Simulation summary

Compound & Symmetry & Case & Theory & Result \\
\hline
hexagonal GaSrSbO & P63mc & - & HSE06 & calculated least direct gap 2.03 eV \\
orthorhombic Cu2Si3P5 & Imm2 & - & r²SCAN & mean linear thermal expansion at 300 K in the full quasi-harmonic approximation by r2SCAN 5.4 10⁻⁶/K; share of the other modes' expansion at 300 K that stiffening modes cancel, by r2SCAN 8 % \\
m-lithium zirconate & - & - & r²SCAN+rVV10 & mean electron effective mass 0.78 m_e \\
monoclinic CrNiI5 & Cm & - & r²SCAN+rVV10 & largest atomic moment 3.10 μB; magnetisation 0.00 T; lead of parallel spins over the best other order -17.7 meV per magnetic atom \\
orthorhombic Zn6Ge3Se5S7 & P2221 & - & r²SCAN with independent particles and HSE06's gap, at 589 nm & birefringence at 589 nm, if that lies below the direct gap 0.017; refractive index at 589 nm, if that lies below the direct gap 2.70 \\
monoclinic K2NbO4H & Cm & gap: HSE06, wavelength: 589, thickness: 500 & r²SCAN with independent particles and HSE06's gap & spread of the onset of absorption between polarisations 1.31 eV; absorption coefficient at 589 nm 0.00 per μm; electronic permittivity by independent particles 3.58; Abbe number 25.8 \\
tetragonal In2Ti2Li & I4/mmm & - & PBE & density 5.84 g/cm³; energy above competing phases 42 meV/atom; cohesive energy 3.52 eV/atom; states at Fermi level 0.82 per eV per atom \\
CaV2O6 & C2/m & - & r²SCAN & electronic permittivity by r2SCAN 3.93 \\
cubic Cd3La & Fm-3m & - & anisotropic Eliashberg theory in r²SCAN & superconducting temperature by anisotropic Eliashberg theory in r2SCAN 0.2 K \\
Li4Y3Si4 & Immm & - & r²SCAN & net magnetic moment 0.00 μB/atom \\
CsHICl & P4/mbm & - & an optimally tuned hybrid (PBE-based, with a spin-orbit correction) & calculated excess of the least direct gap over the band gap, by the optimally tuned hybrid 0.00 eV \\
tetragonal PbTl2SiTe4 & I-42m & - & HSE06 & calculated band gap 1.05 eV \\
Sr2CuSbBr2 & R3m & - & r²SCAN+rVV10 with independent particles and HSE06's gap & electronic permittivity by independent particles 5.94; spread of the onset of absorption between polarisations 0.98 eV; limiting solar efficiency of a film 500 nm thick 13.7 %; absorption coefficient at 589 nm 5.72 per μm \\
hexagonal Ca7H12Cl2 & P-6 & - & G₀W₀@r²SCAN & calculated least direct gap by G0W0 with spin-orbit coupling 6.32 eV; calculated excess of the least direct gap over the band gap by G0W0 with spin-orbit coupling 0.24 eV \\
LaLuZn2 & Fm-3m & - & PBEsol & logarithmic mean energy of the phonons that couple 9.1 meV; London penetration depth without defects 78 nm; coherence length without defects 30 nm; spread of the superconducting gap over the Fermi surface 40 %; product of λ and the phonons' mean square energy 123 meV² \\
orthorhombic Ir5Sr2B4 & Fmmm & - & linear response in r²SCAN & electron-phonon coupling λ 0.71 \\